Computed values

alpha-Zr (space group P63/mmc)
functional: GGA-PBEsol
electronic DOS in a window of about ±0.2 eV centered on the Fermi energy: 1.022 states/eV per atom
mean Fermi velocity ⟨v_F⟩: 3.338 10⁵ m/s

Nb3Sn (space group Pm-3m), (111)-oriented surface, 9.6 Å film
functional: WC
remark: doubtful: the k-mesh, or the interpolation on it, may be too coarse
electronic DOS in a window of about ±0.2 eV centered on the Fermi energy: 1.076 states/eV per atom

Au, (001) surface slab, about 10 Å thick, with Fe for the outermost Au
functional: LDA
electronic DOS in a window of about ±0.2 eV centered on the Fermi energy: 1.276 states/eV per atom
spin polarisation of the electronic states near the Fermi level: -76.40 %
largest atomic spin magnetic moment: 3.114 μ_B

NTi
functional: GGA-PBE
electronic DOS in a window of about ±0.2 eV centered on the Fermi energy: 0.426 states/eV per atom
mean Fermi velocity ⟨v_F⟩: 6.998 10⁵ m/s

C14 Laves phase KAu2 (space group P63/mmc), (10-10) surface, 5.0 Å film
functional: PW91
remark: doubtful
electronic DOS in a window of about ±0.2 eV centered on the Fermi energy: 0.423 states/eV per atom

S2Se2SnTi (space group P2/m), two-dimensional structure, 2 layers
functional: LDA
electronic DOS in a window of about ±0.2 eV centered on the Fermi energy: 0.259 states/eV per atom

Ga3Ni2 (space group P-3m1), (0001)-oriented surface, 4.9 Å film
functional: GGA-PBEsol
electronic DOS in a window of about ±0.2 eV centered on the Fermi energy: 0.558 states/eV per atom

N3Nb2Ta (space group P-62m), (10-10)-oriented surface, 4.5 Å film
functional: r²SCAN+rVV10
electronic DOS in a window of about ±0.2 eV centered on the Fermi energy: 0.661 states/eV per atom

NbSe4V (space group Cmmm), (100)-oriented surface, 4.3 Å film
functional: LDA
electronic DOS in a window of about ±0.2 eV centered on the Fermi energy: 1.026 states/eV per atom
largest atomic spin magnetic moment: 0.004 μ_B

CaCoNiP2 (space group I-4m2)
functional: GGA-PBEsol
electronic DOS in a window of about ±0.2 eV centered on the Fermi energy: 0.723 states/eV per atom
spin polarisation of the electronic states near the Fermi level: -27.98 %
largest atomic spin magnetic moment: 0.485 μ_B

CGeSi2 (space group R3m), (11-20)-oriented surface, 6.8 Å film
functional: GGA-PBEsol
electronic DOS in a window of about ±0.2 eV centered on the Fermi energy: 0.282 states/eV per atom

CoNiGeSi (space group P21)
functional: r²SCAN
electronic DOS in a window of about ±0.2 eV centered on the Fermi energy: 0.421 states/eV per atom

Mo, (110)-oriented surface, 19.9 Å film
functional: r²SCAN+D3(BJ)-ATM
electronic DOS in a window of about ±0.2 eV centered on the Fermi energy: 0.648 states/eV per atom

L12 AlZr3
functional: GGA-PBEsol
electronic DOS in a window of about ±0.2 eV centered on the Fermi energy: 0.753 states/eV per atom

Ag2CuSn (space group Pmmn), (100) surface, 7.1 Å film
functional: GGA-PBE
remark: doubtful
electronic DOS in a window of about ±0.2 eV centered on the Fermi energy: 0.389 states/eV per atom

LaSe, (001) surface slab, about 9 Å thick
functional: PW91
electronic DOS in a window of about ±0.2 eV centered on the Fermi energy: 0.501 states/eV per atom